With HISS + transition-state theory with r2SCAN prefactors, we obtain for V_O defect in amorphous InGaZnO4 generated with a cooling rate of 270 K/ps (mean over sites) (remark: a learned potential made the glass; not checked against measurements; leaves out hops that are too fast for the theory, which lowers the mean) a log10 of the lowest-barrier hop's rate per second (charge +2, the vacancy moves, at 100 °C) of 3.4. With DD-PBE0 + transition-state theory with r2SCAN prefactors, we obtain for oxygen vacancy in amorphous gallium–zinc oxide (Ga:Zn atomic ratio 1:2) (mean over sites) (remark: a learned potential made the glass; not checked against measurements; in r2SCAN it would probably ionise first at most sites; a larger cell would probably lower r2SCAN's barrier at most sites) a log10 of the lowest-barrier hop's rate per second (charge 0, the vacancy moves, at 100 °C) of -8.1, a log10 of the lowest-barrier hop's rate per second (charge 0, the vacancy moves, at 250 °C) of -1.8 and a log10 of the lowest-barrier hop's rate per second (charge 0, the vacancy moves, at 400 °C) of 1.7. With HISS + transition-state theory with r2SCAN prefactors, we obtain for interstitial O in amorphous Ga-Zn oxide (Ga:Zn = 2:1) (mean over sites) (remark: a learned potential made the glass; not checked against measurements; it may sooner change its charge at most sites; a lower hop is often missed) a log10 of the lowest-barrier hop's rate per second (charge 0, the O-O bond passes to another pair of O, at 100 °C) of -9.9, a log10 of the lowest-barrier hop's rate per second (charge 0, the O-O bond passes to another pair of O, at 250 °C) of -3.3 and a log10 of the lowest-barrier hop's rate per second (charge 0, the O-O bond passes to another pair of O, at 400 °C) of 0.3. Calculations on amorphous indium gallium oxide (In:Ga = 2:1 in atomic ratio) with interstitial hydrogen (mean over sites) with DD-PBE0 + transition-state theory with r2SCAN prefactors (remark: a learned potential made the glass; not checked against measurements; only 9 of 32 sites gave a value; in r2SCAN it would probably ionise first at some sites; a larger cell would probably lower r2SCAN's barrier at most sites) yield a log10 of the lowest-barrier hop's rate per second (charge -1, from H on metal to a hydroxyl, at 100 °C) of -2.2 and a log10 of the lowest-barrier hop's rate per second (charge -1, from H on metal to a hydroxyl, at 250 °C) of 2.3. Calculations on amorphous indium gallium magnesium oxide (In:Ga:Mg = 1:1:1 in atomic ratio) with interstitial hydrogen (mean over sites) with HISS + transition-state theory with r2SCAN prefactors (remark: a learned potential made the glass; not checked against measurements; only 9 of 18 sites gave a value; a larger cell would probably lower r2SCAN's barrier at some sites) yield a log10 of the lowest-barrier hop's rate per second (charge -1, from H on metal to a hydroxyl, at 100 °C) of -3.9, a log10 of the lowest-barrier hop's rate per second (charge -1, from H on metal to a hydroxyl, at 250 °C) of 1.0 and a log10 of the lowest-barrier hop's rate per second (charge -1, from H on metal to a hydroxyl, at 400 °C) of 3.7.